Task: estimate the HSE06 hybrid DFT result for BaRhIrSn2 (I-4m2, no. 119) ((100) in-plane biaxial strain of +1.2%).
Answer: N(E) within ~0.2 eV of EF 0.254 states/eV per atom, energy relative to the unstrained structure 2.538 meV atom⁻¹ and half-trace of the in-plane stress tensor (compression negative) 1.428 GPa

Task: estimate the rMS-RPBEl result for YP (Pm-3m, no. 221).
Answer: N(E) within ~0.2 eV of EF 0.368 states/eV per atom

Q: What does r2SCAN meta-GGA give for Pd3In (Pm-3m, no. 221) ((110) in-plane biaxial strain of +2.4%)?
A: The N(E) within ~0.2 eV of EF is 0.753 states/eV per atom, the Fermi velocity averaged over the Fermi surface is 3.737 10⁵ m/s, the energy relative to the unstrained structure is 12.29 meV atom⁻¹ and the half-trace of the in-plane stress tensor (compression negative) is 5.103 GPa.

Q: What does OFR2 give for B11 TiAg (P4/nmm, no. 129)?
A: The N(E) within ~0.2 eV of EF is 0.513 states/eV per atom.